Calculated properties

CCSD(T)//ωB97X-D3(BJ) predicts that the gas-phase abstraction reaction of MoO2Cl2 with GeH3 to give MoO2Cl and GeH3Cl (remark: the same calculation in ωB97M-V missed its lab check on transition metals' reaction enthalpies) has a molar reaction enthalpy ΔrH at T = 298 K of 1.3 kJ/mol.

PBEsol gives the band of the bend of OH bonded to Si (mixed with the motion of the slab's own bonds; the 3rd highest in wavenumber of 3 such; one mode per cell) at the reacting site before the step O-H* + SiMe2(NMe2)2 → O-SiMe(NMe2)2* + CH4 on a-SiO2 with 4.1 surface OH sites per nm² (1.5 nm² cell) (remark: not checked against measurements; one small patch, and a learned potential made the glass; less sure, as it couples to atoms that were held) a surface-normal component of the infrared intensity per cell of 14 km/mol.

HSE06 predicts that N incorporated on the O sublattice (NO) in MgO2Zn (#26) (an ordered alloy, on the 2a site with 2 Mg + 2 Zn neighbours at a mean 1.98 Å) (remark: not checked against measurements) has an emission linewidth at 300 K for hole capture by the -1 charge state of 0.59 eV.

PBE0-D3(BJ)/SMD//B3LYP-D4 with no outer waters gives the aqueous conversion of [TaO(C7H4O3)(OH)2(H2O)]⁻ (distorted octahedral, singlet, ligand bound by 1 carboxyl O and 1 phenolic O) to [TaO(C7H4O3)(OH)2]⁻ (square pyramidal, singlet, ligand bound by 1 carboxyl O and 1 phenolic O) (balanced by liquid water; ligand, in any protonation state: salicylate) (remark: not checked against measurements) a standard ΔG at 25 °C of 2.2 kJ/mol.

r2SCAN+rVV10 predicts that a perovskite BaZrO3 supercell of 8 formula units with 2 Ba replaced by Na and 1 O removed (lowest arrangement found, stress-free, space group Pmm2, pseudocubic axes a ≤ b ≤ c) (remark: not checked against measurements; includes local shifts around the defects) has a mean Zr polar displacement along the a axis of 0.015 angstrom, a polar displacement parallel to b averaged over zirconium sites of 0.000 angstrom and an average Zr polar off-centering along c of 0.000 angstrom.

r2SCAN gives Cl diffusion along the Σ17 (530)[001] symmetric tilt grain boundary in bcc Mo (remark: this method missed its lab check) a Q along [001] (formation + migration) of 1.55 eV, a Q along [3-50] (formation + migration) of 2.33 eV, a minimum activation energy over directions, referenced to bulk diffusion of -1.52 eV and a minimum Qgb plus segregation energy, relative to lattice diffusion of -3.56 eV.

LAK on r2SCAN geometries gives cubic SrTiO3 (Pm-3m) doped with Ce on 12.5% of the Ti sites (2.1×10²¹ cm⁻³) (periodic array of neutral dopants, at the undoped r2SCAN lattice, no spin-orbit coupling) (remark: not checked against measurements; forms that distort the whole host were lower) a number of free charge carriers in the host bands per impurity atom of 0.00.

r2SCAN on HSE06 geometries gives Al on Zr's site next to Sc on Hf's site in HfZrO4 (Pc) (polar orthorhombic phase, Hf and Zr in alternate (001) planes, charge -1, spin 1/2, about C1 symmetry, nucleus: Sc with 7 O at 2.04 to 2.41 Å, part of the defect, 2.41 Å from the atom with the most spin) (remark: this charge is never the stable one) a spin density integrated over the atom's Voronoi cell of -0.006 electrons.